compound & space group & system & method & remark & result & observed \\
\hline
cubic Mn2CoAl & F-43m, No. 216 & W substitutional on Co (W_Co), x_W = 12.5% & r2SCAN meta-GGA & doubtful & lattice constant a 5.934 Å; mean distance from the doped site to its 8 nearest neighbours 2.657 Å; change in volume per atom 1.404 % & - \\
trigonal Sr3TaAl2O9 & P-3m1, No. 164 & Zn substitutional on Al (Zn_Al), 1/6 substitution & r2SCAN meta-GGA & - & lattice constant a 5.481 Å; lattice constant c 6.767 Å; mean distance from the doped site to its 6 nearest neighbours 2.020 Å; change in volume per atom 1.653 % & - \\
rhombohedral Mg3Rh3Bi & R-3m, No. 166 & Au substitutional on Bi (Au_Bi), 1/4 substitution & r2SCAN meta-GGA & - & lattice constant a 8.863 Å; lattice constant c 5.372 Å; mean distance from the doped site to its 6 nearest neighbours 2.749 Å; change in volume per atom -1.642 % & - \\
tetragonal ordered Hf0.8Ti0.2C & I4/m, No. 87 & - & r2SCAN meta-GGA & - & lattice constant a 7.249 Å; lattice constant c 4.592 Å; density 11.31 g/cm³; mean distance to the nearest neighbour 2.270 Å; shortest distance between two atoms 2.256 Å & - \\
ZrWC2 & P3 & V substituting for Zr (6-fold site), 1 in 9 & r2SCAN meta-GGA & - & lattice constant a 5.364 Å; lattice constant c 5.934 Å; mean distance from the doped site to its 6 nearest neighbours 2.157 Å; change in volume per atom -1.747 % & - \\
cubic WPd12 & Im-3, No. 204 & Co substitutional on Pd (Co_Pd), 1/24 substitution & r2SCAN meta-GGA & - & lattice constant a 7.370 Å; mean distance from the doped site to its 11 nearest neighbours 2.721 Å; change in volume per atom -0.577 % & - \\
monoclinic ordered Si0.5Ge0.5 & P21/m, No. 11 & As substitutional on Ge (As_Ge) (next to 1 Ge and 3 Si), x_As = 25% & r2SCAN meta-GGA & - & lattice constant a 5.487 Å; lattice constant b 3.945 Å; lattice constant c 7.927 Å; mean distance from the doped site to its 4 nearest neighbours 2.456 Å; change in volume per atom 0.504 % & - \\
tetragonal GdCoC & P42/mmc, No. 131 & N substitutional on C (N_C), 1/8 substitution & DFT (PBEsol) & - & lattice constant a 3.575 Å; lattice constant c 6.960 Å; mean distance from the doped site to its 2 nearest neighbours 1.814 Å; change in volume per atom -0.718 % & - \\
B2 VRu & Pm-3m & Zr substituting for V, 1 in 16 & r2SCAN meta-GGA & - & lattice constant a 3.005 Å; mean distance from the doped site to its 8 nearest neighbours 2.707 Å; change in volume per atom 1.933 % & - \\
tetragonal Pd5AuCu2 & I4/mmm, No. 139 & - & r2SCAN meta-GGA & - & lattice constant a 5.450 Å; lattice constant c 7.790 Å & - \\
L10 CoPt & - & Mg substitutional on Pt (Mg_Pt), 1/16 substitution & r2SCAN meta-GGA & - & lattice constant a 2.673 Å; lattice constant c 3.747 Å; mean distance from the doped site to its 12 nearest neighbours 2.691 Å; change in volume per atom 0.295 % & - \\
rhombohedral IrPt3Sb8 & R-3, No. 148 & - & r2SCAN meta-GGA & - & lattice constant a 9.162 Å; lattice constant c 11.28 Å; density 10.64 g/cm³; mean distance to the nearest neighbour 2.666 Å; shortest distance between two atoms 2.651 Å & - \\
tetragonal YRuGa5 & P4/mmm, No. 123 & Fe substitutional on Ru (Fe_Ru), 1/4 substitution & r2SCAN meta-GGA & - & lattice constant a 4.261 Å; lattice constant c 6.856 Å; mean distance from the doped site to its 8 nearest neighbours 2.447 Å; change in volume per atom -1.270 % & - \\
orthorhombic Cu2GeSe3 & - & Bi substitutional on Cu (Bi_Cu), 1/10 substitution & r2SCAN meta-GGA & - & lattice constant a 4.203 Å; lattice constant b 11.77 Å; lattice constant c 5.452 Å; mean distance from the doped site to its 4 nearest neighbours 2.853 Å; change in volume per atom 4.201 % & - \\
tetragonal Li2EuGeS4 & I-42m, No. 121 & - & DFT (PBEsol) & - & lattice constant a 6.490 Å; lattice constant c 7.468 Å; density 3.872 g/cm³; mean distance to the nearest neighbour 2.375 Å; shortest distance between two atoms 2.227 Å & a = 6.545, c = 7.696 Å (tetragonal, 173 K), density 3.694 g/cm³ (tetragonal, 173 K, calculated from X-ray cell) \\
tetragonal Au2AgIn2Sn & P-4m2, No. 115 & Ge substitutional on Sn (Ge_Sn), 1/4 substitution & r2SCAN meta-GGA & - & lattice constant a 4.612 Å; lattice constant c 6.449 Å; mean distance from the doped site to its 10 nearest neighbours 3.044 Å; change in volume per atom -1.321 % & - \\